## amorphous SiO2 with 4.1 OH per nm², etch step (*O)3Si(OH) + HCl(g) → (*O)2SiCl(OH) + *OH (HCl breaking the Si-O back bond), at a site where one Si atom starts bonded to O at 1.59, O at 1.61, O at 1.64, O at 1.65 Å, 1.45 nm² cell
rev-vdW-DF2//r2SCAN+rVV10 results
remark: r2SCAN+rVV10 missed its lab check on barriers; one patch of a glass that a learned potential made; one site of one small amorphous model; the surface is metastable, as it has a lower form
activation energy from the adsorbed state: 1.24 eV
transition state energy with respect to the separated reactants: 0.77 eV
Eb,rev: 0.20 eV

## Si(111), with one H on each top Si atom, etch step (*Si)SiH3 → *SiH + SiH2(g) (SiH2 leaving), 1.15 nm² cell
HSE06-D3(BJ)//r2SCAN+rVV10 results
remark: r2SCAN+rVV10 missed its lab check on barriers; a structure isn't fully relaxed; no saddle was found
activation energy Ea: 3.06 eV